Simulation summary

* ordered Hf₀.₅Zr₀.₅O₂ (Pc), interstitial O complexed with W incorporated on the Hf sublattice, polar orthorhombic phase, Hf and Zr in alternate (001) planes, charge -2, spin 1, about C1 symmetry, nucleus: W with 7 O at 1.98 to 2.28 Å, part of the defect and with the most spin: PBEsol on HSE06 geometries (remark: transition-metal guests' couplings missed their lab check; the orbital term is left out, and may be large; the isotropic part lacks core polarization) axial part b of the tungsten-183 hyperfine interaction (A∥ = a_iso + 2b) 8.57 MHz